Computed values

Interstitial C in alpha-quartz SiO2 (P3221) was studied in HSE06 (remark: a lower state may be missing; the carriers may be the host's own; a charge may not be stable; the host's gap may be too narrow; this method missed its lab check), where its (4+/2+) transition level above the valence band equals 0.58 eV and its (4+/2+) transition level below the conduction band equals 7.24 eV.
the appearance of Cl⁺ from gaseous Si(SiH3)Cl3 under electron impact (co-products: Si(SiH3)Cl2 + 2 e⁻) was studied in CCSD(T)//ωB97X-D3(BJ) (remark: not checked against measurements), where its thermochemical threshold at 0 K equals 17.51 eV.
Within r2SCAN+rVV10//rev-vdW-DF2, the reaction chain-C6* → CCCCC* + C* on Al/Co-terminated CoAl(110) (chain-C6: a chain of bare carbon atoms) (remark: the same calculation in rev-vdW-DF2 missed its lab check; the slab's lower magnetic state isn't used) is found to have an activation energy (Ea) relative to the adsorbed reactant state of 1.23 eV.
Within HSE06 on r2SCAN geometries, an O atom (bonded to 2 In, 1 Ga and 1 Zn; 2.85 Å from the defect) at an O vacancy holding one H (charge -1; as H on metal; the missing O was bonded to 1 In, 1 Ga and 1 Zn; nearest metals Zn at 1.6 Å, Ga at 2.0 Å, In at 2.5 Å, Ga at 3.2 Å and Zn at 3.7 Å) in low-density a-InGaZnO4 (ρ = 4.75 g/cm³) (remark: such values missed their lab check; a learned potential made the glass; metals trap two of the electrons, and in HSE06 such forms are almost never as stable as charge +1) is found to have an oxygen-17 quadrupolar coupling C_Q of 3.27 MHz.
Within r2SCAN + T-matrix and Boltzmann transport, the Ni interstitial in MgO (Fm-3m) (neutral defects at 1e20 cm⁻³) (remark: this method missed its lab check; rough, as an atom is too loosely held to be harmonic) is found to have a κph at T = 200 K of 39.2 W/mK, a κph at T = 400 K of 25.6 W/mK and a κph at T = 600 K of 18.1 W/mK.
solid molybdenum formation via MoCl4(g) + 2/3 (CH3)2NNH2(g) → Mo(s) + 4/3 HCN(g) + 4 HCl(g) was studied in ωB97M(2) with measured sublimation enthalpies (remark: the same calculation in ωB97M-V missed its lab check), where its 298 K reaction enthalpy equals 0.99 eV.
An F atom (in BF2; bonded to B; one of 2 alike) of reacted BF3 (split into CH3BF2 (with CH3 from the slab, with no bond to the surface) and F (on Si)) on CH3-terminated Si(111) (one CH3 per surface Si atom) (surface coverage 0.87 nm⁻²) was studied in r2SCAN on r2SCAN+rVV10 geometries (remark: other products may be lower), where its ground-state QTAIM charge of F equals -0.84 e, its q_Bader(F) with the core hole (hole charge included) equals -0.01 e and its adsorbate's uptake of Bader electrons in response to core ionisation (overstates the charge transfer) equals 0.26.
Within PBEsol + Boltzmann transport with a constant mean free path, NW2 (I4_1/amd) (r2SCAN-optimized geometry) (remark: not checked against measurements; the lattice has imaginary phonons at 295 K in one or more functionals) is found to have a three-axis-averaged transverse orbital Δρ/ρ(0) at Bℓ = 100 T nm (ℓ the mean free path) of 1.2 %, a three-axis-averaged transverse orbital Δρ/ρ(0) at Bℓ = 1000 T nm (ℓ the mean free path) of 39 %, a relative resistivity change from orbital motion in a longitudinal magnetic field, averaged over three axes at Bℓ = 100 T nm of 0.55 % and a relative resistivity change from orbital motion in a longitudinal magnetic field, averaged over three axes at Bℓ = 1000 T nm of 16 %.
the aqueous cleavage of the Ta-O bond of TaO(OH)2-OTaO(OH)2 (a cluster model of Ta2O5) by acetic acid (3 further explicit waters, etchant at 1 mol/L, a path on which the metal first binds the new group) was studied in ωB97M-V/SMD//B3LYP-D4 (remark: this method missed its lab check; includes the metal's uptake of water; the metal may hold too few waters; forms with a further bridge, which can be much lower, were left out), where its ΔG of the reactant complex vs. separated reactants (25 °C) equals -62.6 kJ/mol, its Gibbs free energy of the first transition state (Ta-O bond formation) relative to the separated reactants at 25 °C equals -60.2 kJ/mol, its Gibbs free energy of the first intermediate (bond intact, new non-water ligand on the metal) relative to the separated reactants at 25 °C equals -105.2 kJ/mol, its G(TS2) − G(separated reactants) for H transfer at 25 °C equals -90.0 kJ/mol, its Gibbs free energy change at 25 °C from the separated reactants to the second intermediate, with the bond intact and a new non-water ligand on the metal center equals -92.4 kJ/mol and its ΔG(TS3, Ta–O cleavage) vs. separated reactants at 25 °C equals -28.4 kJ/mol.
bond cleavage in gaseous RuHCl⁻ yielding RuH⁻ and a neutral Cl atom was studied in ωB97M-V//ωB97X-D3(BJ) (remark: not checked against measurements; spin-contaminated), where its dissociation energy D_0 equals 5.15 eV.
Within r2SCAN+rVV10, Zr-doped rutile TiO2 (1 Zr replacing Ti in 8 formula units) (P1 phase, epitaxially strained in the (110) plane to match RuO2) (remark: not checked against measurements; functionals give different space groups; for one orientation of the dopants) is found to have an average distance from Ti to its bonded neighbors of 1.960 Å, a min. Ti bond length of 1.870 Å, a Ti-site ECoN of 5.9, a maximum Ti displacement from the ideal position of 0.13 Å, an average distance from Zr to its bonded neighbors of 2.064 Å and a min. Zr bond length of 2.009 Å.
the gas-phase dissociative electron attachment e⁻ + SbF2 → SbF⁻ + F was studied in ωB97M-V//ωB97X-D3(BJ) (remark: not checked against measurements), where its thermochemical threshold at 0 K equals 3.19 eV.
Within optB88-vdW//rev-vdW-DF2, the reaction Ta((CH3)3CN)(N(CH3)2)2(NH)* → Ta((CH3)3CN)(HN(CH3)2)(N(CH3)2)N* on N-terminated ε-TaN(10-11) (remark: this method puts whole depositions too far uphill) is found to have a reaction energy with each species adsorbed separately of -0.11 eV.
An ordered monolayer of the thiol C2H6S (R-SH → RS* + H*, R = ethyl, H* on a surface anion) on clean (0001) facet of α-phase Al2O3 (molecular coverage 2.56 nm⁻², 1 per periodic cell) was studied in rev-vdW-DF2 (remark: this kind of calculation missed its lab check), where its d_SAM (top uncoated-surface atom to top adsorbate atom, excl. H) equals 3.2 Å.
Within dielectric-dependent range-separated hybrid r2SCAN, an adatom of Au on free-standing monolayer 2H-WS2 is found to have a thermodynamically stable charge state with the Fermi level at mid-gap of 0.00 e, a highest stable charge state of 1 e and a lowest stable charge state of -1 e.
A C atom (in C3H5O2; bonded to 2 O and C) of reacted EtCOOH (split into C3H5O2 (on Hf) and H (on O)) on hydroxylated monoclinic HfO2(-111), with 2.3 terminal OH and 2.3 bridging OH per nm² (coverage 0.76 per nm²) was studied in PBEsol ΔSCF on r2SCAN+rVV10 geometries (remark: its lab check passed, but had no case like this; other products may be lower; less sure, as electrons probably drifted into a level that the hole pulls down), where its BE(C 1s) relative to E_vac of the surface prior to adsorption (single-line experimental calibration) equals 293.58 eV.
Within HSE06, a dangling bond on a Ga atom back-bonded to two As and one O, near the interface between Al2O3 and In0.5Ga0.5As(001) terminated by cations (0.3 Å into In0.5Ga0.5As from its cation-terminated (001) underside, which forms interface 2 with Al2O3) (remark: one site in one model; one charge is only metastable; its depth differs with its charge; this method failed its lab check on Si and SiC) is found to have a defect level (0/-1) above EV of a-Al2O3 of 2.84 eV and an Ec − E(0/-1), amorphous Al2O3 of 2.60 eV.
the fifth transition state in the aqueous cleavage of the Si-N bond of Si(NH2)2F-NHSiH3 (a cluster model of silicon nitride) by water (2 further explicit waters, in pure water, associative path; at this point: Si-N breaks) was studied in B3LYP-D4/C-PCM, where its Si-N bond distance (bond to the leaving group) equals 2.515 Å and its abs(ν_imag) equals 87 cm^-1.
one molybdenum adatom on a 1×1 commensurate silver overlayer two atomic layers thick on Ru(0001) was studied in r2SCAN+rVV10 (remark: this method missed its lab check on metal adatoms; a lower site may have been missed; the added element's arrangement is assumed; one such structure, met by chance), where its E_ads (free-atom reference) after it has entered or rearranged the surface equals -2.232 eV.
Within PBE0-D3(BJ)//ωB97X-D3(BJ), the appearance of Cl⁺ from gaseous NHCl2 under electron impact (co-products: NHCl + 2 e⁻) (remark: not checked against measurements) is found to have a thermochemical threshold at 0 K of 14.92 eV.
Within r2SCAN, substitutional hydrogen on an oxygen site (H_O) in amorphous Ga2O3 (Ga–H configuration (1.55 Å), 2.52 Å between H and the closest O, charge state q = 0) (remark: a learned potential made the glass) is found to have a net atomic charge of H from Bader analysis of -0.39 e.
tetragonal (P42/nmc) ZrO2 with La on 12.5% of the cation sites and F on 6.25% of the anion sites (stress-free, one quasi-random Zr28La4O60F4 cell) was studied in r2SCAN+rVV10 (remark: the tetragonal cell is distorted, and is tetragonal only on average), where its effective coordination of O atoms equals 3.3 and its mean bond length at O sites equals 2.170 Å.
A surface Co atom (bonded to 12 Co; 2.0 Å below the surface's top heavy atom; one of 16 alike) of Co(0001)-(1×1)-H with H in all fcc hollows was studied in PBEsol ΔSCF on r2SCAN+rVV10 geometries (remark: about the mean of a spin-split line), where its ΔEB(Co 2p3/2) relative to the substrate line equals -0.01 eV.
Within ωB97M-V with measured sublimation enthalpies and rev-vdW-DF2's formation energy of the solid, the reaction Co(EtCp)2(g) + 2 SiH3CH3(g) → CoSi2(s) + 2 cyclo[C(CHCH3)CHCHCHCH](g) + C2H4(g) + 5 H2(g) (remark: this method missed its lab check) is found to have a 298 K reaction enthalpy of 1.72 eV.
Within DLPNO-CCSD(T)/CBS//B3LYP-D4 plus ωB97M-V/SMD solvation with no outer waters and a literature proton hydration energy, the acid dissociation [Pb(OH)(H2O)4]⁺(aq) ⇌ [Pb(OH)2(H2O)2](aq) + H2O + H⁺(aq) (remark: the same calculation in ωB97M-V/SMD missed its lab check; the method's mean absolute error on like measurements is 4.4 log units) is found to have a dissociation constant (pKa, 25 °C) of 8.5.
CH3OH adsorbed on NiAl(110) exposing both Al and Ni atoms was studied in detailed balance with unit sticking on optB88-vdW//rev-vdW-DF2 (remark: the same calculation in rev-vdW-DF2 missed its lab check on binding energies), where its log10 of the rate constant for desorption in s⁻¹ at 200 °C equals 8.5, its log10 of the rate constant for desorption in s⁻¹ at 300 °C equals 9.7 and its log10 of the rate constant for desorption in s⁻¹ at 400 °C equals 10.6.
(0001)-oriented wurtzite AlN between shorted (110)-oriented tungsten electrodes (sharp-interface monodomain model, 12 cation planes, W (bcc, Im-3m) strained to the film's in-plane cell) was studied in LDA on r2SCAN+rVV10 geometries (remark: the same calculation in r2SCAN+rVV10 missed its lab check; includes any change in the interface's bonding), where its change in electron Schottky barrier height on polarization reversal (P away from minus toward the electrode) equals -0.80 eV.
Within RPBE//rev-vdW-DF2, the reaction AlH(CH3)2I* + TiI3* → Ti(CH3)I3* + AlH(CH3)I* on the Al-terminated Al3Ti(110) surface (remark: a bond is so stretched that an adsorbate may be little more than its pieces) is found to have an ETS − EIS, with the reactants adsorbed separately as the initial state of 0.86 eV.
Within PBE0-D3(BJ)/SMD//B3LYP-D4, the aqueous cleavage of the Si-O bond of Si(CH2Cl)(OH)2-OSiH3 (a cluster model of a low-k film or a silane's monolayer) by HF with H3O⁺ (3 further explicit waters, etchant at 1 mol/L, its parts already together, associative path) (remark: this method missed its lab check; in ωB97M-V/SMD it lies below a neighboring minimum, so is no barrier from that side) is found to have a G(TS2) − G(separated reactants) for H transfer at 25 °C of 47.1 kJ/mol.
the gas-phase dissociative electron attachment e⁻ + Ir(OH) → Ir + OH⁻ was studied in CCSD(T)//ωB97X-D3(BJ) (remark: not checked against measurements), where its thermochemical threshold at 0 K equals 1.58 eV.
An O atom (bonded to 1 In and 3 Zn; 3.06 Å from the defect) at an O vacancy (charge 0; the missing O was bonded to 3 In and 1 Zn; nearest metals In at 2.0 Å, In at 2.0 Å, In at 2.7 Å, Zn at 2.7 Å and Zn at 2.9 Å) in amorphous In-Zn oxide (In:Zn = 1:3) was studied in r2SCAN (remark: such values missed their lab check; a learned potential made the glass; it may ionize in a larger cell; the sign means little, as η is near 1), where its oxygen-17 quadrupolar coupling C_Q equals 3.27 MHz and its η (EFG) equals 0.97.
Within CCSD(T)//PBE0-D3(BJ), the gas-phase reaction TiMe → Ti + Me (remark: a ground state's spin is unsure; a large T1 diagnostic) is found to have a reaction enthalpy for bond cleavage at 298 K of 195.2 kJ/mol.